## Ca3SiN3F [C2/c]
r²SCAN results
conduction-band effective mass: 0.53 m_e